Computed values

## gaseous Nb(NtBu)(OH), name: (tert-butylimido)(hydroxo)niobium
CCSD(T)//ωB97X-D3(BJ) results
remark: not checked against measurements; a ground state's spin is unsure; spin-contaminated
electron affinity at the fixed neutral geometry: 0.82 eV

## gaseous RuH(CO), name: carbonylhydridoruthenium
r2SCAN-D4//ωB97X-D3(BJ) results
remark: not checked against measurements; this method's vertical and adiabatic electronic energies are in an impossible order, so at least one is poor
electron affinity at the fixed neutral geometry: 0.92 eV

## gaseous Co(C2Me2)(CO)2(NO), name: (2-butyne)dicarbonyl(nitrosyl)cobalt
B2GP-PLYP-D3(BJ)//ωB97X-D3(BJ) results
remark: not checked against measurements; the double hybrid and the other functionals disagree; spin-contaminated
electron affinity at the fixed neutral geometry: -0.62 eV

## gaseous V(tBu)Cl3, name: (tert-butyl)trichlorovanadium
r2SCAN-D4//ωB97X-D3(BJ) results
remark: not checked against measurements
electron affinity at the fixed neutral geometry: 2.20 eV
EA (adiabatic, to the rearranged anion): 2.83 eV
VDE (rearranged anion): 3.20 eV